Calculated properties

- Sc3Ru2Cu (P4/mmm): HSE06 near-Fermi-level density of states (DOS, window half-width ≈ 0.2 eV) 0.490 states/eV per atom
- WC-type WN: r²SCAN near-Fermi-level density of states (DOS, window half-width ≈ 0.2 eV) 0.494 states/eV per atom, average electron speed at the Fermi level 7.363 10⁵ m/s
- SrPtAuZn (R3m), on the lattice of SrPtCuZn: r²SCAN near-Fermi-level density of states (DOS, window half-width ≈ 0.2 eV) 0.264 states/eV per atom
- SrAuZn (Imma), on the lattice of SrRhZn: revTPSS near-Fermi-level density of states (DOS, window half-width ≈ 0.2 eV) 0.557 states/eV per atom
- Sc2Au3In2 (R-3m), on the lattice of Sc2Rh3In2: optB88-vdW near-Fermi-level density of states (DOS, window half-width ≈ 0.2 eV) 0.545 states/eV per atom
- VMo2 (I4/mmm): PBEsol near-Fermi-level density of states (DOS, window half-width ≈ 0.2 eV) 0.533 states/eV per atom, average electron speed at the Fermi level 6.765 10⁵ m/s
- LiZrRuAs (F-43m), on the lattice of LiZrRuSb: SCAN+rVV10 near-Fermi-level density of states (DOS, window half-width ≈ 0.2 eV) 0.071 states/eV per atom
- Ti4IrZn3 (P4/mmm), on the lattice of Sc4IrZn3: BEEF-vdW near-Fermi-level density of states (DOS, window half-width ≈ 0.2 eV) 1.087 states/eV per atom
- TaW2VP4 (P-6m2): r2SCAN+SOC near-Fermi-level density of states (DOS, window half-width ≈ 0.2 eV) 0.455 states/eV per atom
- GeTa3C3Sn (Amm2): HISS near-Fermi-level density of states (DOS, window half-width ≈ 0.2 eV) 0.267 states/eV per atom
- L12 Pt3Ag, +2.4% biaxial strain in the (001) plane, other dimensions held: SCAN near-Fermi-level density of states (DOS, window half-width ≈ 0.2 eV) 0.886 states/eV per atom, average electron speed at the Fermi level 4.072 10⁵ m/s
- NiSb2 (Pnnm): HSE06 near-Fermi-level density of states (DOS, window half-width ≈ 0.2 eV) 0.331 states/eV per atom
- Pt2NiAl3 (R3m), +1% biaxial strain in the (11-20) plane: BLYP near-Fermi-level density of states (DOS, window half-width ≈ 0.2 eV) 0.455 states/eV per atom
- Hf2Sn (Cmmm), +2% biaxial strain in the (100) plane, other dimensions held: r2SCAN+rVV10 near-Fermi-level density of states (DOS, window half-width ≈ 0.2 eV) 0.648 states/eV per atom, energy difference ΔE with respect to the unstrained lattice 12.93 meV/atom, average in-plane stress (tensile positive) 4.598 GPa
- TaCu2Al (Fm-3m): r2SCAN+SOC (remark: doubtful) near-Fermi-level density of states (DOS, window half-width ≈ 0.2 eV) 0.469 states/eV per atom
- PtGaF6 (C2/m): HSE06 (remark: doubtful: the average over energy may be far from the value at the Fermi level itself, and can even change the other way) near-Fermi-level density of states (DOS, window half-width ≈ 0.2 eV) 0.602 states/eV per atom